DFT results

[r²SCAN+U] Mg5NiO6 [C2/m], (10-1) surface, ending in Mg5NiO6 over Mg5NiO6: change in distance of the outermost O atoms from the slab midplane on relaxation = 0.02 Å, change in distance of the outermost Mg atoms from the slab midplane on relaxation = -0.02 Å, change in distance of the outermost Ni atoms from the slab midplane on relaxation = -0.04 Å